Comparing methods with experiment: density

hexagonal WSi2
- calculated, DFT (r2SCAN): 9.96 g/cm³
- calculated, DFT (PBEsol): 9.97 g/cm³
- calculated, DFT (PBE): 9.754 g/cm³
- calculated, r2SCAN+rVV10: 10.01 g/cm³
- calculated, hybrid DFT (HSE06): 10 g/cm³
- expt.: 10.12 g/cm³ (CrSi2 type (C40), X-ray density)

NH4HCO3 (Pccn)
- calculated, r2SCAN+rVV10: 1.64 g/cm³
- expt.: 1.573 g/cm³ (298 K)
- expt.: 1.58 g/cm³ (293 K)

TbAl2 (Fd-3m)
- calculated, DFT (r2SCAN): 5.84 g/cm³
- calculated, BEEF-vdW: 5.8 g/cm³
- expt.: 5.807 g/cm³ (X-ray density)

β-CrO2H (Pnnm)
- calculated, DFT (PBE): 4.53 g/cm³
- calculated, DFT (r2SCAN): 4.62 g/cm³
- expt.: 4.574 g/cm³ (guyanaite, calculated from X-ray cell)

YB12 (Fm-3m)
- calculated, r2SCAN+rVV10: 3.46 g/cm³
- calculated, DFT (PBE): 3.45 g/cm³
- calculated, DFT (r2SCAN): 3.46 g/cm³
- calculated, DFT (PBEsol): 3.502 g/cm³
- expt.: 3.442 g/cm³ (UB12 type)
- expt.: 3.44 g/cm³ (cubic, theoretical (X-ray) density)

K2SnCl6 (Fm-3m)
- calculated, DFT-LDA: 3.053 g/cm³
- expt.: 2.687 g/cm³ (specific gravity)
- expt.: 2.71 g/cm³ (cubic)

Pd2B (Pnnm)
- calculated, DFT (PBE): 9.59 g/cm³
- calculated, DFT (r2SCAN): 9.76 g/cm³
- calculated, DFT (PBEsol): 9.98 g/cm³
- calculated, r2SCAN+rVV10: 9.87 g/cm³
- expt.: 9.93 g/cm³ (anti-CaCl2 type, calculated from lattice constants, X-ray)

Pb2V2O5(SeO3)2 (P-1)
- calculated, DFT (r2SCAN): 5.88 g/cm³
- expt.: 5.914 g/cm³ (triclinic, from X-ray cell)

Nb6Sn5 (Immm)
- calculated, DFT (r2SCAN): 8.64 g/cm³
- expt.: 8.6 g/cm³

Ag4MnSb2S6 (P21/c)
- calculated, DFT (r2SCAN): 5.42 g/cm³
- expt.: 5.51 g/cm³ (samsonite, single crystal, microbalance)
- expt.: 5.56 g/cm³ (samsonite, single crystal, calculated from X-ray cell)
- expt.: 5.5 g/cm³ (samsonite, calculated from X-ray cell)

rock-salt LiBr (Fm-3m)
- calculated, r2SCAN+U: 3.5 g/cm³
- calculated, DFT (PBE): 3.446 g/cm³
- calculated, hybrid DFT (HSE06): 3.5 g/cm³
- calculated, DFT (PBEsol): 3.643 g/cm³
- calculated, r2SCAN+rVV10: 3.58 g/cm³
- calculated, r2SCAN+U+rVV10: 3.59 g/cm³
- calculated, r2SCAN0: 3.53 g/cm³
- calculated, DFT (r2SCAN): 3.5 g/cm³
- expt.: 3.46 g/cm³ (theoretical density)
- expt.: 3.47 g/cm³ (given as specific gravity)
- expt.: 3.48 g/cm³

stannite Cu2ZnSiTe4
- calculated, hybrid DFT (HSE06): 5.64 g/cm³
- calculated, HSEsol: 5.84 g/cm³
- calculated, r2SCANh: 5.72 g/cm³
- calculated, DFT (r2SCAN): 5.71 g/cm³
- calculated, DFT (PBEsol): 5.806 g/cm³
- calculated, r2SCAN+rVV10: 5.8 g/cm³
- expt.: 5.77 g/cm³ (stannite, 300 K, X-ray)

Na2Cr2O7·2H2O (P21)
- calculated, DFT (r2SCAN): 2.43 g/cm³
- expt.: 2.348 g/cm³ (monoclinic, 298 K)
- expt.: 2.35 g/cm³ (single crystal, direct density measurement)
- expt.: 2.34 g/cm³ (298 K)

Pb2P2S6 (P21/c)
- calculated, r2SCAN+rVV10: 4.78 g/cm³
- calculated, DFT (PBE): 4.52 g/cm³
- calculated, DFT (r2SCAN): 4.65 g/cm³
- calculated, DFT (PBEsol): 4.883 g/cm³
- expt.: 4.66 g/cm³ (monoclinic)
- expt.: 4.79 g/cm³ (monoclinic, single crystal, X-ray)

Sr2LuSbO6 (Fm-3m)
- calculated, r2SCANh: 6.81 g/cm³
- calculated, DFT (r2SCAN): 6.76 g/cm³
- expt.: 6.9 g/cm³ (cubic)

orthorhombic I
- calculated, r2SCAN+rVV10: 5.18 g/cm³
- calculated, r2SCAN+D3: 5.06 g/cm³
- calculated, r2SCAN+D3(BJ): 5.064 g/cm³
- calculated, rev-vdW-DF2: 5.249 g/cm³
- expt.: 4.93 g/cm³ (orthorhombic, 293 K)
- expt.: 4.94 g/cm³